Simulation summary

## Pd2Te3 in P-3m1, neutral Pd vacancy (7-fold site), 30-atom cell, Te-rich
DFT (PBEsol) results
defect formation energy: 0.23 eV

## Rb2HfCl6 in R-3, (0001) surface, 11.6 Å film
N12-SX results
E_vac − E_CBM: 2.09 eV

## TiMo3Se6Te2 in Imm2, As substituting for Se (next to 3 Mo), 1 in 12
SevenNet-0 (machine-learned potential) results
remark: doubtful: it includes the strain energy of another functional's geometry
energy of substitution: 0.92 eV

## Ba8HgO12Zn3 in P1
HSE06 hybrid DFT results
mean atomic volume: 18.0 Å³/atom

## O6S2Sr in R3, two-dimensional structure, 1 layer
r2SCAN meta-GGA results
E_vac − E_CBM: 1.82 eV

## Zn2SiO4 in I-42d, Mn substituting for Si, 1 in 4
BEEF-vdW results
calculated maximum gap around the Fermi energy: 0.882 eV
calculated E_LUMO − E_HOMO: 0.000 eV
observed: undoped Zn2SiO4 (willemite, R-3): band gap 5.4 eV

## Ta2PdSe6 in C2/m, As substituting for Se (site 3 of 3), 1 in 30
MS-B86bl results
remark: doubtful: it includes the strain energy of another functional's geometry
energy of substitution: 1.21 eV

## BiCa2MnO6 in C2/m, (010) facet, 8.3 Å film
r²SCAN+rVV10 results
remark: not the ground state
γ_surf: 1.31 J m-2

## Co2Se3Ti in P21/m, two-dimensional structure, 1 layer
r²SCAN+rVV10 results
average nearest-neighbor distance: 2.399 Å
distance between the outermost atomic planes: 3.437 Å
a-axis length: 3.528 Å
unit-cell parameter b: 10.59 Å

## AlCr8Zr3 in P3m1, neutral Al_Cr defect (site 1 of 4), 36-atom cell
r2SCAN meta-GGA results
mean outward relaxation of the nearest neighbours around the defect: 0.064 Å
maximum atomic displacement in the host lattice: 0.082 Å

## CaGePt in P21/c, Al_Ge defect, 25% Al
r²SCAN+SOC results
DOS within ~0.4 eV of EF: 0.307 states/eV per atom

## Ge6Mo2W in Fmmm
r2SCAN meta-GGA results
ΔEf: -0.03 eV atom⁻¹

## O6PtRa2Sr in Fm-3m, (110) facet, 6.1 Å film
mBEEF results
DOS within ~0.2 eV of EF: 1.061 states/eV per atom

## AgMgZn2 in I-4m2, (100) facet, 6.1 Å film
r²SCAN+D3(BJ) results
remark: doubtful: the cell's symmetry or starting geometry may have kept it from a lower structure
γ_surf: 1.23 J m-2

## SrZnAsF in P4/nmm, (100) surface, 8.1 Å film
HSE06 hybrid DFT results
E_vac − E_CBM: 2.31 eV

## TiSn4S5Se5, neutral Se vacancy (site 4 of 5) in a sheet, 30-atom cell, from the pure elements
DFT (PBEsol) results
remark: doubtful: it relaxed to a cell whose proportions differ from the given one's by over 8%
defect formation energy: 1.19 eV

## CoO3Te in Pnma, (001) facet, 5.3 Å film
r2SCAN meta-GGA results
remark: not the ground state
IP: 4.70 eV

## Bi2CaSn2 in R-3m, (0001) facet, 8.9 Å film
HSE06 hybrid DFT results
E_vac − E_CBM: 3.52 eV

## Al3BN2P2 in P-4m2, neutral N vacancy, 64-atom cell
DFT-LDA results
remark: doubtful: the result may have an error that comes from the set-up or the analysis
maximum spin magnetic moment on a single atom: 0.062 Bohr magnetons

## Cu3Pt in I4/mmm, (100) facet, 9.3 Å film
HSE06 hybrid DFT results
calculated band gap: 0.00 eV
observed: bulk Cu3Pt (disordered fcc (A1), Fm-3m): band gap 0 eV (metallic, no gap)

## MgC2 in P42/mnm, (110) surface, 13.9 Å film
r²SCAN+rVV10 results
E_vac − E_CBM: 4.00 eV

## AlAu2MgZn in P3m1, (11-20) facet, 8.9 Å film
DFT-LDA results
remark: doubtful
DOS within ~0.2 eV of EF: 0.290 states/eV per atom

## CN4NbZr4 in R3m
r²SCAN+D3(BJ) results
DOS within ~0.4 eV of EF: 0.340 states/eV per atom

## ClH4IO2V in Cm
MS-B86bl results
remark: not the ground state; doubtful: it relaxed to a cell whose proportions differ from the given one's by over 8%
ΔEf: -0.92 eV atom⁻¹